CsHF2 [C2/m] | RS-DDH | theoretical band gap: 11.30 eV
Y2Pt2In3 [C2/m], (110) surface, 11.9 Å film | HSE06 | theoretical band gap: 0.00 eV